DFT results

Y4AgGa3 (space group Imma) | r2SCAN meta-GGA | crystal density: 5.78 g cm⁻³ | energy relative to competing phases: 19 meV/atom | E_coh per atom: 4.12 eV/atom | DOS at the Fermi level: 0.65 per eV per atom